Simulation summary

| Formula | Symmetry | System | Functional | Remark | Result | measured |
|---|---|---|---|---|---|---|
| Co<sub>2</sub>FeTi | Fm-3m | - | DFT-PBE | - | net magnetization 1.34 μB per atom | - |
| MnLa<sub>3</sub>LiSb<sub>4</sub> | I2<sub>1</sub>2<sub>1</sub>2<sub>1</sub> | - | DFT-r2SCAN | - | density 6.22 g/cm³; signed distance to the hull of all other phases (positive above) 166 meV atom⁻¹; E<sub>coh</sub> per atom 4.00 eV/atom | - |
| ScCl | R-3m | - | DFT-r2SCAN | - | average volume per atom 23.8 Å³/atom | - |
| NaNbCl6 | C2 | - | r2SCAN+rVV10 | - | theoretical energy gap 2.48 eV | - |
| AgKSe | Cmcm | - | DFT-PBE | - | theoretical smallest direct gap 2.17 eV | - |
| GaNiTa | Cmcm | temperature: 1600 | PET-OMat, by classical dynamics at 300 K | - | linear thermal expansion coefficient at 300 K from molecular dynamics with a universal interatomic potential 11.1 ×10⁻⁶ K⁻¹ | - |
| CaMg3CdTe5 | R3m | - | DFT-r2SCAN | - | average volume per atom 36.0 Å³/atom | - |
| La2Co2O3Se2 | I4/mmm | double counting: following, kelvin: 600 | PBEsol+DMFT at 600 K | - | percentage of magnetic-ion-derived states at the poorer edge of the DMFT gap E<sub>g</sub>, reported as 0 if E<sub>g</sub> is zero or set by a wide band 72 % | - |
| CoP2I6 | C2/c | - | r2SCAN+U+rVV10 | - | density 4.22 g/cm³; signed distance to the hull of all other phases (positive above) 70 meV atom⁻¹ | - |
| BeTlF<sub>3</sub> | Cm | NSP calculation | r2SCAN+rVV10 | - | theoretical smallest direct gap 4.66 eV | - |
| BiAgS<sub>2</sub> | R-3m | - | r2SCANh | - | theoretical energy gap 1.23 eV | BiAgS2 (phase not stated): band gap 0.9 eV (reflectivity) |
| Al<sub>12</sub>Mg<sub>16</sub>Th | I-43m | - | DFT-r2SCAN | - | average volume per atom 20.0 Å³/atom | - |
| MoLaAsH | P4/nmm | - | DFT-r2SCAN | - | net magnetization 0.00 μB per atom | - |
| MgSr<sub>2</sub>P<sub>2</sub> | Cmc2<sub>1</sub> | - | LAK | - | density 3.19 g/cm³ | - |
| β-AlNi | - | - | the RPA on formation and cohesion (on PBEsol's orbitals) | - | random-phase-approximation (RPA) formation energy -0.60 eV/atom | formation enthalpy -117.6 kJ/mol, or -0.60927 eV/atom (298 K, solid alloy from solid Ni and Al) |
| SnCl2 | P21/c | - | DFT-r2SCAN | - | theoretical smallest direct gap 3.37 eV | SnCl2 (Pnma): band gap 3.9 eV |
| Al<sub>7</sub>Ni<sub>3</sub>Li<sub>2</sub> | P-3m1 | - | DFT-PBE | - | heat of formation -0.35 eV/atom | - |
| ZnEu<sub>2</sub>H<sub>4</sub>Br<sub>2</sub> | C2 | - | DFT-r2SCAN | the magnetic order is undecided | largest site-resolved magnetic moment 6.73 Bohr magnetons; magnetisation μ<sub>0M</sub> 0.89 T; energy advantage of parallel spin alignment over the best alternative arrangement 0.0 meV per magnetic atom | - |
| TiNb2B4 | Immm | - | DFT-PBE | - | density 6.41 g/cm³; signed distance to the hull of all other phases (positive above) 16 meV atom⁻¹; E<sub>coh</sub> per atom 7.22 eV/atom; DOS at E<sub>F</sub> 0.20 per eV per atom | - |
| MnHfB<sub>2</sub>O<sub>6</sub> | R-3 | - | DFT-PBE | - | heat of formation -2.51 eV/atom | - |
| ZrCoBr<sub>6</sub> | P-31c | - | r2SCAN+U | - | heat of formation -1.27 eV/atom | - |
| In<sub>4</sub>Rh<sub>5</sub>Gd | P4/m | - | DFT-r2SCAN | - | average volume per atom 17.2 Å³/atom | - |
| LiLuGeO4 | Cmcm | - | DFT-r2SCAN | - | density 6.30 g/cm³; signed distance to the hull of all other phases (positive above) 36 meV atom⁻¹; E<sub>coh</sub> per atom 5.70 eV/atom | - |
| GaTlSe<sub>2</sub> | I-4m2 | - | DFT-r2SCAN | - | density 6.81 g/cm³; signed distance to the hull of all other phases (positive above) 59 meV atom⁻¹; E<sub>coh</sub> per atom 3.13 eV/atom | GaTlSe2 (C2/c): density 6.4 g/cm³ |